Relaxed structures from a DFT study of these cases:
- a Si vacancy with added 2 H near the interface of HfO2/SiO2 on Si(001)
- a Si vacancy near the interface of HfO2/SiO2 on Si(001)

They can include metastable forms and reference structures, such as a clean host or a free molecule. Learned potentials proposed many of the starting structures, and made any amorphous part.

A periodic cell (H6Hf33O130Si121, charge -2), relaxed in r2SCAN:
290
Lattice="10.8885 0 0 0 10.8885 0 1.0762 -0.3654 37.9438" pbc="T T T"
O 2.853 2.735 0.089
O 8.318 8.114 0.145
Si 9.463 9.271 0.247
Si 4.035 3.858 0.269
Si 1.597 1.738 0.404
Si 2.005 7.052 0.365
Si 4.103 9.387 0.403
Si 7.203 6.977 0.481
Si 7.516 1.8 0.554
Si 9.185 3.581 0.586
Si 0.242 8.15 1.526
Si 2.828 0.054 1.597
Si 5.675 2.779 1.625
Si 8.486 0.021 1.7
Si 3.03 5.465 1.704
Si 5.635 8.2 1.728
Si 0.105 2.769 1.837
Si 8.31 5.389 1.777
Si 4.277 1.385 2.956
Si 9.784 6.798 2.985
Si 1.528 9.535 2.985
Si 7.036 9.576 3.038
Si 6.924 4.101 3.135
Si 1.564 4.16 3.06
Si 4.345 6.806 3.115
Si 9.787 1.296 3.181
Si 5.632 0.039 4.371
Si 2.935 2.74 4.362
Si 8.344 2.706 4.425
Si 0.213 5.494 4.43
Si 2.913 8.194 4.373
Si 8.405 8.168 4.365
Si 5.647 5.463 4.519
Si 0.259 10.84 4.487
Si 4.283 9.556 5.746
Si 1.616 1.378 5.775
Si 6.983 1.368 5.784
Si 4.25 4.086 5.797
Si 9.726 4.093 5.76
Si 7.054 6.83 5.794
Si 1.565 6.854 5.775
Si 9.731 9.506 5.795
Si 8.364 0.001 7.127
Si 0.201 2.721 7.106
Si 5.632 2.735 7.141
Si 2.904 5.48 7.13
Si 5.664 8.207 7.109
Si 2.957 0.026 7.159
Si 8.386 5.444 7.164
Si 0.203 8.166 7.165
Si 4.329 1.371 8.536
Si 9.715 1.383 8.487
Si 1.531 4.116 8.465
Si 7.009 4.065 8.511
Si 4.289 6.846 8.466
Si 9.735 6.812 8.538
Si 1.567 9.542 8.504
Si 7.007 9.553 8.506
Si 11.056 -0.008 9.845
Si 2.92 2.783 9.797
Si 5.649 5.485 9.813
Si 5.744 0.061 9.905
Si 8.283 2.631 9.895
Si 11.075 5.435 9.888
Si 2.95 8.2 9.868
Si 8.363 8.192 9.884
Si 1.583 1.374 11.099
Si 9.652 4.052 11.177
Si 4.219 4.214 11.154
Si 1.547 6.848 11.216
Si 6.978 6.822 11.224
Si 4.354 9.574 11.2
Si 9.685 9.561 11.293
Si 6.874 1.466 11.408
H 5.035 3.325 12.012
Si 11.064 2.665 12.431
Si 3.033 0.147 12.467
Si 8.325 5.441 12.567
Si 2.931 5.545 12.588
Si 5.68 8.204 12.63
Si 11.089 8.194 12.603
Si 8.276 0.016 12.66
H 6.145 3.152 13.646
Si 1.581 4.006 13.71
Si 1.687 9.622 13.734
Si 9.782 1.322 13.918
Si 4.467 1.388 13.862
Si 9.723 6.784 13.936
Si 4.253 6.912 14.031
Si 7.103 4.195 14.157
Si 6.998 9.524 14.154
Si 2.715 2.43 15.024
Si 11.002 5.175 15.066
Si 0.577 0.198 15.157
Si 8.815 2.995 15.225
Si 3.286 8.762 15.209
Si 5.046 10.422 15.217
Si 5.874 5.826 15.338
Si 8.238 7.887 15.446
O 1.555 1.419 15.635
O 9.97 4.058 15.765
O 7.002 6.897 15.846
H 0.896 5.857 16.127
O 3.1 3.3 16.379
O 8.252 2.187 16.55
H 5.342 -0.112 16.643
O 11.213 10.258 16.575
O 5.104 5.453 16.74
O 2.491 8.63 16.693
O 8.944 8.124 16.943
Si 1.298 9.36 17.521
Si 2.619 3.367 17.907
O 6.506 3.581 17.887
Si 7.884 2.74 18.011
O 10.054 5.926 17.99
O 1.097 3.973 18.077
Si 5.317 4.657 18.106
Si 9.806 7.52 18.171
O 11.238 8.263 18.256
O 2.704 1.894 18.561
O 9.236 3.492 18.555
O 3.842 4.192 18.63
Si 10.531 4.504 18.618
O 1.979 10.249 18.708
O 7.448 1.544 18.994
O 5.937 5.573 19.305
Si 2.087 0.761 19.501
O 9.014 7.738 19.621
O 0.589 1.294 19.885
O 6.684 10.087 19.98
Si 7.549 0.563 20.248
O 10.756 4.765 20.204
O 9.145 0.266 20.432
Si 6.382 5.185 20.804
O 2.942 0.597 20.87
Si 10.409 1.045 21.037
O 7.831 4.547 21.103
Si 9.204 7.99 21.207
Hf 6.007 8.8 21.283
O 5.289 4.149 21.45
O 6.37 6.657 21.517
O 10.358 8.962 21.598
O 7.102 1.212 21.654
O 3.26 5.764 21.667
Hf 9.738 4.478 21.788
O 10.042 2.425 21.892
O 4.154 8.24 21.893
O 7.855 8.56 22.037
O 9.337 6.586 22.08
O 1.553 7.704 22.147
O 2.842 3.155 22.171
Si 3.891 4.368 22.192
O 11.059 0.291 22.325
Si 3.017 7.192 22.367
O 5.422 10.264 22.564
Hf 3.146 1.044 22.773
O 11.291 4.82 23.14
Hf 0.696 9.245 23.115
Hf 7.582 6.629 23.314
O 2.591 9.964 23.28
Hf 6.589 0.849 23.526
O 4.913 1.957 23.562
O 1.59 1.821 23.736
O 6.466 5.007 23.823
Hf 10.435 1.551 23.937
O 3.843 4.598 23.854
O 8.412 1.99 24.005
O 8.858 4.873 23.953
O 3.344 7.208 24.044
O 5.883 7.611 24.044
Hf 4.446 9.195 24.109
Hf 1.844 3.833 24.167
Hf 10.426 6.043 24.716
O 11.46 7.84 24.652
O 10.634 10.613 24.723
O 8.722 7.46 24.775
O 6.215 10.147 24.89
O 3.717 0.344 25.05
Hf 7.505 3.612 25.004
Hf 5.04 5.93 24.982
O 10.994 3.079 25.252
O 6.578 1.678 25.538
O 1.374 5.49 25.458
Hf 4.532 2.207 25.69
O 2.708 3.023 25.903
O 5.587 4.02 25.941
Hf 2.153 7.326 26.001
O 3.714 8.776 26.019
O 6.695 6.284 26.323
O 3.754 6.03 26.504
O 8.598 9.783 26.513
O 9.789 6.008 26.596
Hf 6.804 -0.232 26.748
O 1.453 0.783 26.845
Hf 8.294 7.6 26.767
Hf 10.518 10.428 26.775
O 7.995 3.768 26.899
O 1.278 9.13 26.859
Hf 3.026 10.484 26.887
O 9.923 1.461 27.03
Hf 0.936 2.722 27.145
O 4.699 0.91 27.344
O 6.5 8.821 27.552
Hf 6.506 4.925 27.883
O 9.971 7.959 28.006
O 1.939 6.913 28.062
O 7.266 1.143 28.186
O 10.387 3.924 28.192
O 2.23 3.805 28.314
Hf 8.873 2.505 28.366
O 4.89 3.705 28.475
Hf 3.38 5.48 28.487
O 8.022 6.18 28.541
Hf 9.954 5.866 28.732
O 5.22 6.407 28.841
O 2.767 9.729 28.858
O 10.616 10.344 28.864
Hf 0.831 8.522 28.964
Hf 5.589 1.893 29.181
O 0.92 1.878 29.341
O 7.293 3.479 29.392
Hf 5.76 8.342 29.376
O 5.405 10.499 29.65
O 3.719 1.518 29.88
O 11.062 6.947 30.1
Hf 2.351 2.983 30.189
O 9.275 1.892 30.262
O 2.893 5.128 30.373
O 7.374 8.212 30.358
Hf 3.6 10.375 30.509
Hf 10.894 0.5 30.572
O 9.532 4.673 30.728
O 4.4 8.485 30.88
O 0.914 9.37 30.875
O 5.843 2.512 31.223
Hf 7.92 3.253 31.381
O 1.937 0.865 31.591
O 1.048 3.693 31.644
Si 10.569 4.51 31.947
Si 7.705 8.41 31.926
O 3.497 3.39 32.057
O 7.064 4.939 32.057
Hf 11.159 7.877 32.13
O 2.387 7.22 32.245
O 9.166 7.848 32.183
O 9.873 0.101 32.263
O 7.457 9.958 32.297
Si 4.826 2.606 32.499
Hf 2.505 5.191 32.452
O 7.799 1.712 32.606
O 11.229 5.821 32.608
O 6.496 7.598 32.745
O 3.199 9.844 32.687
Si 8.4 0.255 32.909
O 4.251 1.119 32.859
O 4.718 5.952 32.928
Hf 4.047 7.96 32.948
Si 2.736 0.482 32.981
O 9.748 3.601 33.049
Si 6.369 5.944 33.081
O 5.436 3.318 33.831
O 11.181 8.731 33.913
O 1.913 0.783 34.298
O 2.435 5.21 34.409
O 8.251 0.074 34.529
O 7.178 5.838 34.49
Si 9.971 3.445 34.716
O 3.405 7.626 34.799
O 11.499 2.888 35.039
O 8.771 2.517 35.228
O 9.245 7.472 35.211
O 3.476 2.543 35.293
O 9.627 4.922 35.26
Si 10.74 8.148 35.349
Si 1.946 1.96 35.431
Si 5.103 2.802 35.365
Si 2.432 6.462 35.435
O 6.187 1.571 35.5
Si 8.474 6.067 35.465
Si 7.801 1.246 35.551
O 11.808 6.984 35.694
O 5.431 3.814 36.596
O 10.8 9.229 36.583
O 1.855 1.272 36.888
O 2.856 5.897 36.892
O 8.159 0.786 37.04
O 7.852 6.001 36.957
H 5.824 9.59 37.129
H 10.74 3.627 37.191
O 4.101 7.885 37.852

A periodic cell (H6Hf33O130Si121, charge -1, net moment 1 μB), relaxed in r2SCAN:
290
Lattice="10.8885 0 0 0 10.8885 0 1.0762 -0.3654 37.9438" pbc="T T T"
O 2.872 2.734 0.11
O 8.336 8.114 0.164
Si 9.479 9.272 0.249
Si 4.051 3.859 0.273
Si 1.612 1.737 0.408
Si 2.023 7.054 0.365
Si 4.124 9.388 0.405
Si 7.219 6.975 0.485
Si 7.53 1.8 0.554
Si 9.202 3.581 0.59
Si 0.262 8.153 1.528
Si 2.849 0.055 1.601
Si 5.694 2.784 1.633
Si 8.504 0.023 1.702
Si 3.048 5.468 1.708
Si 5.653 8.199 1.734
Si 0.123 2.771 1.843
Si 8.33 5.389 1.782
Si 4.295 1.385 2.963
Si 9.807 6.799 2.986
Si 1.552 9.534 2.988
Si 7.055 9.578 3.038
Si 6.948 4.102 3.141
Si 1.582 4.164 3.064
Si 4.363 6.806 3.12
Si 9.806 1.298 3.183
Si 5.653 0.037 4.376
Si 2.954 2.744 4.368
Si 8.372 2.712 4.432
Si 0.238 5.499 4.436
Si 2.933 8.194 4.381
Si 8.427 8.171 4.36
Si 5.666 5.46 4.519
Si 0.281 10.841 4.484
Si 1.632 1.378 5.778
Si 7.007 1.37 5.78
Si 4.272 4.085 5.802
Si 9.756 4.098 5.771
Si 7.08 6.829 5.784
Si 1.593 6.85 5.787
Si 9.762 9.501 5.789
Si 4.305 9.555 5.755
Si 8.395 0.003 7.11
Si 0.251 2.741 7.123
Si 5.659 2.734 7.141
Si 2.934 5.475 7.146
Si 5.68 8.181 7.106
Si 2.97 0.028 7.161
Si 8.413 5.457 7.161
Si 0.228 8.165 7.17
Si 4.332 1.387 8.53
Si 9.765 1.372 8.467
Si 1.594 4.113 8.512
Si 7.017 4.095 8.5
Si 4.322 6.822 8.494
Si 9.768 6.809 8.546
Si 1.591 9.537 8.511
Si 7.057 9.515 8.462
Si 5.714 -0.03 9.808
Si 8.39 2.717 9.828
Si 11.096 0.002 9.852
Si 3.019 2.817 9.881
Si 11.116 5.442 9.903
Si 5.671 5.464 9.874
Si 2.966 8.182 9.873
Si 8.392 8.189 9.884
Si 1.61 1.406 11.104
Si 7.07 1.293 11.168
Si 9.684 4.099 11.219
Si 1.584 6.838 11.244
Si 7.021 6.828 11.234
Si 4.381 9.537 11.207
Si 4.373 4.157 11.311
Si 9.714 9.567 11.282
H 6.121 2.201 11.854
Si 3.031 0.111 12.432
Si 11.064 2.66 12.448
Si 2.978 5.521 12.617
Si 8.316 5.453 12.617
Si 5.682 8.171 12.648
Si 11.115 8.211 12.612
Si 8.311 -0.008 12.714
H 5.348 2.154 13.677
Si 1.533 4.049 13.722
Si 1.69 9.65 13.764
Si 6.885 4.093 13.897
Si 9.723 6.838 13.932
Si 9.74 1.376 13.952
Si 4.247 1.232 14.109
Si 4.267 6.887 14.075
Si 6.981 9.496 14.171
Si 2.581 2.516 15.113
Si 8.634 3.09 15.131
Si 10.925 5.201 15.07
Si 0.52 0.216 15.174
Si 3.255 8.717 15.239
Si 5.932 5.737 15.293
Si 5.064 10.307 15.351
Si 8.231 7.872 15.469
O 1.469 1.451 15.683
O 9.828 4.114 15.688
O 7.021 6.845 15.832
H 0.828 5.821 16.16
O 3.021 3.37 16.43
O 8.07 2.315 16.476
O 11.174 10.233 16.56
O 5.182 5.326 16.702
O 2.438 8.59 16.701
H 5.366 10.661 16.77
O 8.909 8.145 16.964
Si 1.261 9.356 17.529
Si 7.835 2.727 18.008
Si 2.564 3.429 17.971
O 9.997 5.945 18.004
O 6.415 3.497 18.108
O 1.036 4.007 18.101
Si 5.294 4.658 18.145
Si 9.763 7.538 18.201
O 11.198 8.281 18.284
O 9.195 3.49 18.516
O 2.665 1.948 18.598
Si 10.464 4.521 18.637
O 3.786 4.277 18.656
O 1.973 10.284 18.66
O 7.547 1.425 18.907
O 5.91 5.633 19.301
Si 2.051 0.776 19.498
O 8.977 7.76 19.647
O 11.425 1.266 19.869
O 6.664 10.066 19.98
Si 7.535 0.541 20.236
O 10.691 4.772 20.218
O 9.113 0.229 20.519
Si 6.366 5.202 20.794
O 2.904 0.59 20.862
Si 10.391 1.031 21.058
O 7.809 4.548 21.086
Si 9.179 8 21.235
Hf 5.99 8.792 21.292
O 5.268 4.164 21.431
O 6.363 6.662 21.53
O 7.034 1.242 21.603
O 10.341 8.962 21.625
O 3.235 5.766 21.667
Hf 9.699 4.471 21.816
O 10.034 2.421 21.899
O 4.14 8.237 21.904
O 9.309 6.587 22.092
O 7.834 8.572 22.067
O 2.827 3.154 22.161
Si 3.873 4.371 22.183
O 1.539 7.707 22.156
O 11.08 0.296 22.334
Si 3.001 7.191 22.376
O 5.397 10.272 22.56
Hf 3.12 1.041 22.763
O 11.275 4.82 23.146
Hf 0.688 9.245 23.131
Hf 7.566 6.634 23.333
O 2.585 9.964 23.289
Hf 6.565 0.863 23.495
O 4.88 1.954 23.562
O 1.587 1.827 23.746
O 3.83 4.598 23.846
O 6.454 5.003 23.825
Hf 10.43 1.553 23.948
O 8.399 1.986 23.988
O 8.845 4.871 23.959
O 3.331 7.206 24.052
O 5.867 7.612 24.059
Hf 4.438 9.197 24.115
Hf 1.833 3.84 24.169
Hf 10.417 6.042 24.725
O 11.451 7.839 24.666
O 10.625 10.615 24.729
O 8.717 7.459 24.788
O 6.215 10.159 24.873
Hf 7.493 3.608 25.009
Hf 5.026 5.922 24.986
O 3.709 0.34 25.063
O 10.986 3.079 25.258
O 6.566 1.68 25.522
O 1.366 5.488 25.464
Hf 4.527 2.201 25.699
O 2.706 3.022 25.9
O 5.576 4.013 25.94
Hf 2.147 7.324 26.007
O 3.707 8.778 26.024
O 6.689 6.277 26.327
O 3.747 6.026 26.509
O 8.597 9.776 26.515
O 9.78 6.003 26.605
Hf 6.816 -0.232 26.733
O 1.449 0.782 26.848
Hf 8.289 7.591 26.777
Hf 10.516 10.427 26.783
O 7.986 3.761 26.903
O 1.275 9.128 26.866
Hf 3.017 10.48 26.899
O 9.917 1.457 27.031
Hf 0.933 2.722 27.152
O 4.683 0.909 27.347
O 6.481 8.836 27.547
Hf 6.501 4.921 27.891
O 9.966 7.953 28.015
O 1.937 6.912 28.069
O 7.255 1.143 28.175
O 10.381 3.92 28.197
O 2.229 3.802 28.317
Hf 8.868 2.501 28.372
O 4.893 3.689 28.471
Hf 3.374 5.48 28.494
O 8.017 6.176 28.548
Hf 9.949 5.861 28.743
O 5.217 6.405 28.844
O 2.769 9.726 28.864
O 10.613 10.341 28.869
Hf 0.827 8.518 28.972
Hf 5.588 1.886 29.196
O 0.918 1.875 29.345
O 7.292 3.474 29.4
Hf 5.756 8.345 29.379
O 5.402 10.502 29.66
O 3.717 1.516 29.89
O 11.062 6.943 30.106
Hf 2.35 2.98 30.196
O 9.27 1.884 30.266
O 2.894 5.122 30.379
O 7.373 8.217 30.358
Hf 3.597 10.374 30.519
Hf 10.893 0.497 30.579
O 9.533 4.668 30.735
O 4.4 8.483 30.884
O 0.915 9.368 30.88
O 5.845 2.505 31.231
Hf 7.922 3.249 31.389
O 1.936 0.862 31.6
O 1.05 3.692 31.652
Si 7.705 8.41 31.927
Si 10.571 4.508 31.955
O 3.499 3.387 32.064
O 7.067 4.934 32.067
Hf 11.16 7.873 32.135
O 9.167 7.849 32.185
O 9.875 0.098 32.27
O 2.39 7.217 32.25
O 7.457 9.957 32.303
Si 4.826 2.602 32.507
Hf 2.508 5.189 32.459
O 7.803 1.711 32.618
O 11.23 5.82 32.616
O 6.498 7.595 32.746
O 3.199 9.841 32.694
Si 8.403 0.252 32.916
O 4.251 1.117 32.87
O 4.721 5.95 32.938
Si 2.737 0.479 32.989
Hf 4.05 7.957 32.952
O 9.753 3.597 33.058
Si 6.372 5.942 33.087
O 5.44 3.315 33.838
O 11.188 8.726 33.92
O 1.918 0.782 34.31
O 2.436 5.208 34.417
O 8.256 0.07 34.537
O 7.183 5.841 34.498
Si 9.978 3.443 34.723
O 3.409 7.626 34.806
O 11.505 2.887 35.054
O 8.781 2.514 35.242
O 9.253 7.471 35.224
O 3.483 2.543 35.309
O 9.633 4.919 35.269
Si 1.953 1.961 35.439
Si 5.111 2.8 35.371
Si 2.438 6.461 35.44
Si 10.749 8.146 35.355
O 6.195 1.57 35.512
Si 8.481 6.066 35.468
Si 7.808 1.244 35.556
O 11.817 6.985 35.713
O 5.442 3.813 36.603
O 10.808 9.23 36.589
O 1.866 1.273 36.9
O 2.869 5.897 36.898
O 8.165 0.782 37.049
O 7.863 6.001 36.966
H 5.85 9.592 37.136
H 10.759 3.632 37.2
O 4.121 7.886 37.86

A periodic cell (H6Hf33O130Si121, charge -1, net moment 1 μB), relaxed in r2SCAN:
290
Lattice="10.8885 0 0 0 10.8885 0 1.0762 -0.3654 37.9438" pbc="T T T"
O 2.855 2.745 0.109
O 8.32 8.125 0.162
Si 9.466 9.28 0.246
Si 4.037 3.867 0.27
Si 1.598 1.746 0.407
Si 2.009 7.061 0.365
Si 4.106 9.399 0.405
Si 7.205 6.985 0.482
Si 7.517 1.809 0.556
Si 9.187 3.591 0.591
Si 0.246 8.161 1.527
Si 2.832 0.065 1.602
Si 5.677 2.793 1.632
Si 8.49 0.031 1.701
Si 3.035 5.476 1.706
Si 5.638 8.209 1.73
Si 0.108 2.78 1.841
Si 8.314 5.4 1.782
Si 4.278 1.395 2.963
Si 9.788 6.812 2.987
Si 1.531 9.546 2.986
Si 7.039 9.588 3.037
Si 6.926 4.117 3.139
Si 1.566 4.174 3.061
Si 4.347 6.818 3.117
Si 9.788 1.309 3.183
Si 5.635 0.047 4.374
Si 8.345 2.72 4.424
Si 2.936 2.755 4.366
Si 0.219 5.508 4.43
Si 2.914 8.205 4.374
Si 8.409 8.184 4.364
Si 0.26 -0.037 4.486
Si 5.65 5.48 4.522
Si 4.286 9.563 5.748
Si 1.613 1.388 5.779
Si 6.988 1.378 5.781
Si 4.256 4.097 5.797
Si 9.725 4.11 5.754
Si 1.57 6.865 5.778
Si 7.061 6.85 5.795
Si 9.739 9.517 5.797
Si 8.368 0.015 7.125
Si 0.201 2.743 7.103
Si 5.642 2.746 7.137
Si 2.913 5.491 7.13
Si 5.666 8.217 7.118
Si 2.955 0.032 7.156
Si 8.398 5.468 7.159
Si 0.208 8.177 7.169
Si 4.318 1.392 8.521
Si 9.728 1.386 8.484
Si 1.527 4.137 8.458
Si 7.007 4.1 8.496
Si 4.3 6.846 8.475
Si 9.74 6.83 8.547
Si 1.57 9.55 8.51
Si 7.024 9.562 8.507
Si 2.908 2.797 9.781
Si 5.662 5.494 9.834
Si 11.061 0 9.855
Si 5.711 0.057 9.886
Si 8.356 2.732 9.866
Si 11.096 5.461 9.893
Si 2.959 8.202 9.866
Si 8.361 8.196 9.898
Si 1.585 1.394 11.1
Si 4.237 4.177 11.144
Si 9.688 4.11 11.218
Si 1.582 6.846 11.231
Si 4.379 9.545 11.208
Si 7.067 1.371 11.28
Si 7.012 6.809 11.252
Si 9.697 9.561 11.296
H 5.077 3.247 11.939
Si 3.014 0.098 12.428
Si 11.063 2.662 12.447
Si 8.323 5.432 12.636
Si 2.97 5.524 12.603
Si 5.686 8.174 12.648
Si 11.113 8.197 12.612
Si 8.32 0.003 12.738
H 5.409 2.053 13.578
Si 1.555 4.035 13.714
Si 1.702 9.615 13.76
Si 6.989 4.004 13.937
Si 9.743 6.81 13.94
Si 9.778 1.365 13.969
Si 4.276 1.206 14.075
Si 4.301 6.852 14.064
Si 7.001 9.481 14.179
Si 2.627 2.505 15.096
Si 10.983 5.198 15.089
Si 0.56 0.194 15.169
Si 8.732 3.085 15.185
Si 3.276 8.684 15.232
Si 5.973 5.68 15.275
Si 5.074 10.286 15.34
Si 8.251 7.846 15.468
O 1.534 1.418 15.659
O 9.939 4.088 15.755
O 7.043 6.81 15.811
H 0.903 5.849 16.149
O 3.045 3.356 16.422
O 8.163 2.284 16.513
O 11.203 10.232 16.565
O 5.208 5.301 16.687
O 2.456 8.573 16.695
H 5.354 10.656 16.759
O 8.919 8.122 16.967
Si 1.285 9.344 17.528
Si 7.881 2.716 18.029
Si 2.596 3.412 17.966
O 10.032 5.934 18.004
O 6.463 3.492 18.086
O 1.075 3.999 18.112
Si 5.329 4.64 18.133
Si 9.784 7.524 18.202
O 11.216 8.274 18.282
O 2.692 1.929 18.591
O 9.231 3.483 18.556
O 3.825 4.251 18.647
Si 10.503 4.515 18.647
O 2.002 10.266 18.662
O 7.56 1.425 18.93
O 5.936 5.616 19.293
Si 2.077 0.761 19.496
O 8.999 7.745 19.648
O 0.563 1.253 19.866
O 6.684 10.056 19.985
Si 7.558 0.527 20.248
O 10.729 4.78 20.227
O 9.139 0.216 20.517
Si 6.382 5.192 20.791
O 2.928 0.581 20.862
Si 10.415 1.021 21.054
O 7.827 4.542 21.089
Si 9.196 7.989 21.237
Hf 6.004 8.783 21.297
O 5.283 4.156 21.429
O 6.374 6.653 21.525
O 7.061 1.224 21.617
O 10.354 8.955 21.629
O 3.249 5.758 21.667
Hf 9.719 4.464 21.811
O 10.053 2.412 21.894
O 4.152 8.23 21.903
O 9.328 6.578 22.096
O 7.849 8.559 22.066
O 2.843 3.146 22.159
Si 3.888 4.362 22.182
O 1.552 7.699 22.157
O 11.104 0.29 22.333
Si 3.014 7.183 22.376
O 5.411 10.263 22.565
Hf 3.135 1.034 22.764
O 11.288 4.811 23.148
Hf 0.703 9.238 23.132
Hf 7.579 6.623 23.33
O 2.6 9.956 23.291
Hf 6.579 0.852 23.504
O 4.895 1.946 23.564
O 1.602 1.822 23.749
O 3.844 4.59 23.846
O 6.467 4.995 23.826
Hf 10.444 1.547 23.944
O 8.414 1.98 23.993
O 8.858 4.862 23.959
O 3.344 7.198 24.052
O 5.88 7.603 24.054
Hf 4.449 9.189 24.117
Hf 1.847 3.834 24.171
Hf 10.428 6.036 24.725
O 11.463 7.832 24.667
O 10.635 10.61 24.728
O 8.726 7.451 24.787
O 6.225 10.15 24.879
Hf 7.507 3.601 25.01
Hf 5.038 5.916 24.985
O 3.72 0.335 25.065
O 10.998 3.071 25.258
O 6.579 1.672 25.526
O 1.377 5.482 25.466
Hf 4.538 2.196 25.701
O 2.718 3.016 25.902
O 5.588 4.007 25.941
Hf 2.158 7.318 26.008
O 3.716 8.772 26.026
O 6.697 6.274 26.328
O 3.758 6.019 26.509
O 8.607 9.771 26.515
O 9.789 5.997 26.604
Hf 6.826 -0.237 26.738
O 1.458 0.777 26.849
Hf 8.298 7.586 26.776
Hf 10.525 10.423 26.782
O 7.996 3.757 26.905
O 1.284 9.124 26.866
Hf 3.026 10.476 26.898
O 9.925 1.453 27.034
Hf 0.941 2.717 27.152
O 4.691 0.905 27.349
O 6.49 8.831 27.55
Hf 6.509 4.917 27.891
O 9.975 7.947 28.014
O 1.946 6.907 28.069
O 7.263 1.139 28.18
O 10.389 3.915 28.198
O 2.236 3.797 28.319
Hf 8.876 2.497 28.373
O 4.9 3.686 28.471
Hf 3.383 5.474 28.494
O 8.025 6.173 28.547
Hf 9.957 5.857 28.743
O 5.224 6.401 28.846
O 2.776 9.722 28.865
O 10.619 10.336 28.869
Hf 0.835 8.514 28.972
Hf 5.594 1.882 29.197
O 0.922 1.87 29.345
O 7.298 3.47 29.4
Hf 5.761 8.341 29.38
O 5.407 10.499 29.662
O 3.722 1.514 29.89
O 11.068 6.939 30.107
Hf 2.352 2.976 30.197
O 9.276 1.882 30.268
O 2.898 5.119 30.38
O 7.377 8.215 30.358
Hf 3.602 10.372 30.519
Hf 10.896 0.493 30.579
O 9.536 4.668 30.733
O 4.404 8.481 30.885
O 0.92 9.365 30.88
O 5.847 2.504 31.232
Hf 7.925 3.248 31.39
O 1.939 0.861 31.6
O 1.051 3.69 31.652
Si 7.708 8.407 31.928
Si 10.572 4.507 31.954
O 3.499 3.385 32.065
O 7.067 4.932 32.066
Hf 11.162 7.871 32.134
O 9.169 7.844 32.185
O 9.878 0.096 32.271
O 2.392 7.215 32.251
O 7.461 9.954 32.306
Si 4.828 2.6 32.507
Hf 2.51 5.187 32.459
O 7.804 1.708 32.617
O 11.232 5.818 32.616
O 6.499 7.592 32.745
O 3.201 9.84 32.694
Si 8.405 0.25 32.917
O 4.253 1.116 32.872
O 4.721 5.948 32.937
Si 2.738 0.478 32.989
Hf 4.051 7.956 32.952
O 9.751 3.599 33.056
Si 6.371 5.94 33.085
O 5.438 3.316 33.838
O 11.186 8.728 33.918
O 1.916 0.782 34.308
O 2.435 5.208 34.418
O 8.255 0.072 34.539
O 7.181 5.839 34.497
Si 9.974 3.445 34.721
O 3.408 7.626 34.806
O 11.5 2.888 35.052
O 8.775 2.518 35.24
O 9.249 7.473 35.222
O 3.479 2.543 35.308
O 9.631 4.921 35.269
Si 1.948 1.962 35.436
Si 5.106 2.802 35.37
Si 2.435 6.463 35.438
Si 10.745 8.148 35.353
O 6.19 1.572 35.512
Si 8.478 6.068 35.467
Si 7.804 1.247 35.555
O 11.813 6.988 35.711
O 5.434 3.816 36.602
O 10.801 9.234 36.587
O 1.857 1.276 36.898
O 2.862 5.901 36.9
O 8.158 0.79 37.05
O 7.857 6.005 36.963
H 5.829 9.605 37.135
H 10.744 3.641 37.2
O 4.103 7.897 37.861
